First-principles data

| crystal | case | theory | remark | energy of the transition state with respect to the separated reactants [eV] | activation barrier from the adsorbed state [eV] |
|---|---|---|---|---|---|
| bare Cu(111) slab | reaction CCTBA → Co2(CO)5(C6H10)* + CO* (CCTBA = dicobalt hexacarbonyl tert-butylacetylene) at a full inhibitor layer of aniline (bound by aniline → C6H6N* + ½ H2; 5.4 per nm²), 1.48 nm² periodic slab model | r2SCAN+rVV10 | not checked against measurements; a structure isn't fully relaxed; a surface atom is drawn up, over an unknown barrier; from a constrained structure, not a true saddle; its electronic state is in doubt | 1.45 | 2.12 |